rhombohedral Sc3CrO6 (R-3) by r2SCAN+rVV10 (remark: with HSE06's ε∞) => maximum phonon frequency at Γ with the non-analytical term correction 763 cm⁻¹
B2 PdAl (Pm-3m) by RPBE => lattice constant a 3.098 Å [experiment: a = 3.036 Å (β)]
pyrite-type SiP2 (Pa-3) by PBE+D3 => ΔE_f -0.2 eV/atom
Ho-211 (BaHo2CuO5) by LDA => ε_inf 8.74
triclinic Pb2V2O5(SeO3)2 (P-1) by HSE => theoretical E_gap 3.8 eV [experiment: Pb2V2O5(SeO3)2 (triclinic): band gap = 2.39 eV]
orthorhombic KNb3O8 (Cmcm) by PET-MAD, harmonic, on a structure that the potential relaxed and DFT didn't (remark: without LO-TO splitting) => highest-frequency Γ mode without LO–TO splitting 952 cm⁻¹
monoclinic FePS3 (C2/m) by HSEsol (remark: in its own antiferromagnetic order) => net spin moment 0.0 μB/atom
orthorhombic ZnAs (Pbca) by PBE+D3 => ΔE_f -0.1 eV/atom